{"compound": "In-As bond breaking by acid hydrolysis (H3O⁺, aqueous) in the In(OH)2(H2O)-AsH2 cluster model of InAs", "system": "hydrolysis reaction, 4 additional explicit waters, etchant concentration 1 mol/L", "method": "r2SCAN-D4/SMD//B3LYP-D4", "remark": "this method missed its lab check; the change with temperature is unreliable; the metal has fewer neighbors than in many solids, so may react far more easily than its film; the metal may hold too few waters; ωB97M-V's barriers on metals are below measured ones", "log10 of the Eyring rate per bond in s⁻¹ (80 °C, 1 mol/L of etchant)": 0.6, "log10 of the Eyring rate per bond in s⁻¹ (160 °C, 1 mol/L of etchant)": 2.9}
{"compound": "bond scission in SiI2N(CH3)2* yielding SiIN(CH3)2* + I* on Si-terminated HfSi(210) (axes chosen so that b < c < a)", "method": "optB88-vdW//rev-vdW-DF2", "remark": "not checked against measurements", "reaction energy (each species adsorbed separately) [eV]": -0.39}
{"compound": "reaction of the silicon oxynitride model cluster Si(NH2)2(OH)-OSiH3 with aqueous H2F3⁻ to break the Si–O bond", "system": "plus 3 explicit H2O, etchant conc. 1 M, proceeding associatively", "method": "ωB97M-V/C-PCM//B3LYP-D4", "remark": "this method missed its lab check; probably overstates the barrier, as another protonated group would leave first", "Gibbs energy barrier at 25 °C (largest rise from the reactants or any minimum reached first) [kJ/mol]": 93.3, "log10 of the Eyring rate per bond in s⁻¹ (25 °C, 1 mol/L of etchant)": -3.6}
{"compound": "the gas-phase oxidative addition RuH2(PF3)3 + HI → RuH3I(PF3)3", "method": "PW6B95-D3(BJ)//ωB97X-D3(BJ)", "remark": "the same calculation in ωB97M-V missed its lab check on transition metals' reaction enthalpies; a species has a lower, rearranged form", "reaction enthalpy at 298 K [kJ/mol]": -88.8}
{"compound": "(001)Si/SiO2 structure", "system": "Si atom (bonded to 1 H at 1.69 Å and 4 Si at 2.34 to 2.54 Å; bonded to the added H; 8.0 Å into the Si from the other interface) at interstitial H (charge -1; 8.9 Å into the Si from the interface) in a stack", "method": "HSE06 ΔSCF", "remark": "atoms' shifts narrowly missed their lab check; one small model of the interface; the frozen core made Si's shifts 12% too large in test molecules", "core-level Si 2p binding-energy shift (relative to the mean line inside the Si without the defect) [eV]": -0.45}
{"compound": "bilayer of GaSe-type GaInSe2 (Se-In-Ga-Se from the bottom) on ZrSe2 in AbC CaaC stacking", "system": "stacking listed bottom to top, anions in uppercase, layers strained to a common in-plane lattice constant", "method": "HSE06-D3(BJ) on r2SCAN+rVV10 geometries", "remark": "not checked against measurements", "electrostatic potential step (vacuum above minus below) [mV]": 345.6}
{"compound": "the reaction MoHCp(CO)3* → MoHCp(CO)2* + CO* on Mo(110) precovered with 1.7 (Cp) per nm²", "system": "1.75 nm² cell", "method": "harmonic transition-state theory on rev-vdW-DF2", "remark": "this method missed its lab check on clean surfaces' barriers; an adsorbed state may be short-lived; it may split as it lands; an earlier saddle may be higher; may be too fast, as any rise to the separated fragments isn't counted", "log10 of the forward rate constant in s⁻¹ (200 °C)": 11.8, "log10 of the forward rate constant in s⁻¹ (300 °C)": 12.1, "log10 of the forward rate constant in s⁻¹ (400 °C)": 12.2}
{"compound": "amorphous In-Ga-Zn oxide (In:Ga:Zn = 1:1:2)", "system": "Ga atom (bonded to 4 O; 3.47 Å from the defect) at an O vacancy (charge 0; the missing O was bonded to 2 In and 1 Ga; nearest metals Ga at 1.5 Å, In at 1.7 Å, In at 2.2 Å, Ga at 3.3 Å and Ga at 3.5 Å)", "method": "LAK on r2SCAN geometries", "remark": "such values missed their lab check; a learned potential made the glass", "quadrupole coupling C_Q of ⁷¹Ga [MHz]": -10.1}
{"compound": "monoclinic HfO2", "system": "vacancy–Sr defect pair (Vac_O–Sr_Hf), charge -1, spin 1/2, on the O site with 3 Hf at a mean 2.08 Å, about C1 symmetry, nucleus: Hf with 6 O at 1.98 to 2.24 Å, 3.56 Å from the atom with the most spin", "method": "r2SCAN on HSE06 geometries", "remark": "hardly checked against measurements for such a metal; the orbital term is left out, and may be large; the isotropic part lacks core polarization", "isotropic ¹⁷⁷Hf hyperfine coupling a [MHz]": 132, "axial ¹⁷⁷Hf hyperfine coupling b (A∥ = a + 2b) [MHz]": 11.3}
{"compound": "fluorinated α-Al2O3 (0001) surface with an F coverage of 10.2 nm⁻²", "system": "reaction Al(SCH3)* + F* + CH3SH(g) → Al(SCH3)2* + HF(g) at a top Al atom (originally bonded to 3 F and 3 O), reconstructed surface, 1.37 nm² cell", "method": "ωB97M-V//r2SCAN+rVV10", "remark": "not checked against measurements; the surface has many rebuilt forms, and lower ones may exist", "reaction energy of the ligand's uptake [eV]": 0.57}
{"compound": "AlN", "system": "Ca–B defect pair (Ca_Al–B_Al), charge +1, spin 1, about C1 symmetry, nucleus: Al with 4 N at 1.84 to 1.92 Å, 1.88 Å from the atom with the most spin", "method": "PBEsol on HSE06 geometries", "remark": "the isotropic part lacks core polarization", "isotropic ²⁷Al hyperfine coupling a [MHz]": -20.0, "axial ²⁷Al hyperfine coupling b (A∥ = a + 2b) [MHz]": 0.64}
{"compound": "hexagonal Hf", "space_group": "P63/mmc, hexagonal", "system": "Mo substituting for Hf at the I2 intrinsic stacking fault on (0001)", "method": "r²SCAN", "remark": "this method missed its lab check; a lower structure may be missing", "change in the fault energy per 1% of sites (estimated for a dilute random solution) [mJ/m²]": -11.4}